Computed values

formula; symmetry; case; method; remark; result
C11H17Br2InN4OS; No. 2; -; r2SCAN+rVV10 shifted to the HSE06 gap; -; Abbe number Vd 4.2
single-layer BiOBr in contact with PdTe2; -; -; r2SCAN+rVV10 with HSE06 band edges; this method failed a lab check: a barrier's change between two contacts, against spectra; electron barrier height -0.171 eV
Ba2Sb2O2Se3; No. 12; -; r2SCAN with spin–orbit coupling; The undoped crystal's own electrons and holes change the coefficient by 10 μV/K or more up to 10¹⁸ per cm³ at 900 K, and the second set's often at heavier doping and lower temperature too. Those values hang on the gap, and on giving electrons and holes the same relaxation time. r2SCAN usually makes a gap too narrow. HSE06 gives these bands a gap of 1.39 eV; Seebeck coefficient S of the undoped material at 900 K -17 μV K⁻¹
Mg2SeS; No. 166; interstitial Se, defect formation energy minimized over growth conditions; r2SCAN with HSE06 band edges; further charges may be stable; E_form (EF at midgap) 2.08 eV
CaH2P2O7; No. 15; T/K = 600; r²SCAN; -; "four-phonon share of heat-carrying phonon scattering in per cent 15; coherence contribution to lattice thermal conductivity in percent 31"
K3SnIrCl8; No. 31; -; r2SCAN+rVV10; -; "principal component of the electric field gradient at the iridium site -1.51 ×10²¹ V/m²; quadrupole asymmetry parameter for iridium 0.67; size of the Ir NMR quadrupolar coupling CQ 29.8 MHz; highest NQR transition frequency for Ir 16.0 MHz"
FeZn5; Cm; -; r2SCAN with spin–orbit coupling; -; "Fe orbital magnetic moment (spin quantization axis along b) 0.069 Bohr magnetons; Fe orbital moment for magnetization along [−0.23 0 1] 0.057 Bohr magnetons"
NaHf2(AsO4)3; R-3c; Nb on Hf's site, in the growth that favours it most; r2SCAN with HSE06 band edges; -; "formation energy in the +1 charge state with the Fermi level at the valence band maximum -2.73 eV; formation energy in the 0 charge state with the Fermi level at the valence band maximum 1.25 eV; formation energy in the -1 charge state with the Fermi level at the valence band maximum 4.88 eV; formation energy in the -2 charge state with the Fermi level at the valence band maximum 10.00 eV; formation energy in the -3 charge state with the Fermi level at the valence band maximum 13.94 eV"